Within HSE06 ΔSCF on r²SCAN+rVV10 geometries, an N atom (in a molecule with no bond to the surface; bonded to H and 2 Si; accepting an H bond from O, donating an H bond to O) of intact adsorbed SiMe3(NHSiMe3) on a-HfO2 (6.7 OH/nm²) (0.84 nm⁻² coverage) (remark: its lab check passed, but had no case like this; one small patch, and a learned potential made the glass) is found to have a N 1s BE (vs. E_vac of the adsorbate-free surface, one-point calibration to experiment) of 402.65 eV.